the gas-phase dissociative electron attachment e⁻ + AsMe2(NCO) → AsMe2⁻ + NCO by PBE0-D3(BJ)//ωB97X-D3(BJ) (remark: not checked against measurements) → thermochemical threshold energy at 0 K 2.91 eV
gas-phase electron-impact dissociative ionization e + GeFCl → GeF⁺ + Cl + 2e by PBE0-D3(BJ)//ωB97X-D3(BJ) (remark: not checked against measurements) → thermochemical threshold energy at 0 K 11.79 eV
gas-phase electron-impact dissociative ionization e + PH2(CF3) → PH2⁺ + CF3 + 2e by r2SCAN-D4//ωB97X-D3(BJ) (remark: not checked against measurements) → thermochemical threshold energy at 0 K 12.97 eV
the gas-phase dissociative ionization e⁻ + PtBr(CO) → PtBr⁺ + CO + 2 e⁻ by ωB97M-V//ωB97X-D3(BJ) (remark: not checked against measurements) → thermochemical threshold energy at 0 K 11.71 eV
gas-phase dissociative ionization e⁻ + CoCl2(NHMe2) → CoCl2⁺ + HNMe2 + 2 e⁻ by B2GP-PLYP-D3(BJ)//ωB97X-D3(BJ) (remark: not checked against measurements) → thermochemical threshold energy at 0 K 11.98 eV
ionizing electron–IrF2(NH2) collision producing IrF2 + NH2⁺ + 2e in the gas phase by CCSD(T)//ωB97X-D3(BJ) (remark: not checked against measurements) → thermochemical threshold energy at 0 K 13.83 eV
ion-pair production in the gas phase (e + SnHI → SnI⁺ + H⁻ + e) by PBE0-D3(BJ)//ωB97X-D3(BJ) (remark: not checked against measurements) → thermochemical threshold energy at 0 K 8.82 eV
the gas-phase dissociative electron attachment e⁻ + Ge(OH)(dmap) → Ge(OH) + dmap⁻, dmap: 1-dimethylamino-2-propoxo by B2GP-PLYP-D3(BJ)//ωB97X-D3(BJ) (remark: not checked against measurements) → thermochemical threshold energy at 0 K 2.77 eV